Computed values

Al3Fe3Si [R-3m] | HSE | atomic volume: 12 A^3/atom
SbSe2 [Pa-3] | rev-vdW-DF2 | density of states within about 0.4 eV of the Fermi energy: 0.779 states/eV per atom | ΔE (vs. C2/m phase): 194.6 meV per atom
Mo2WSi2C5 [P3m1] | LDA | density of states within about 0.2 eV of the Fermi energy: 0.530 states/eV per atom
Ag2ScMg [P4/mmm], on the lattice of MgYAg2 | PET-OMat-S (machine-learned potential) | bulk modulus: 43 GPa
Ca4N4ClF [C2] | SevenNet-l3i5 (machine-learned potential) | lowest ω_opt(Γ) (< 0 if imaginary): 33.29 cm⁻¹
Sc2Rh4SnGe [P4/nmm] | HSE | lowest ω_opt(Γ) (< 0 if imaginary): 67.52 cm⁻¹
SnSi6C3Ge4 [Cm], -1.5% uniaxial strain along [100] | GGA-PBEsol | theoretical Eg: 0.0 eV
In6P4AsSb [P3m1] | HSE | theoretical Eg^dir: 0.554 eV
4H-Ag [P63/mmc], +4.5% shear strain between [1-100] and [11-20] | BEEF-vdW | density of states within about 0.2 eV of the Fermi energy: 0.283 states/eV per atom | average band velocity magnitude at EF: 13.91 10⁵ m/s | elastic strain energy: 2.384 meV per atom | shear stress: 1.072 GPa
V3MoS6Se2 [C2/m] | GGA-PBEsol | theoretical Eg: 0.0 eV
WTa2Al8 [C2/m], -2% uniaxial strain along [001] | GGA-PBEsol | atomic volume: 15 A^3/atom
ordered Sc2Si1.5Ge0.5O7 [R-3m] | GGA-PBEsol | theoretical Eg: 3.6 eV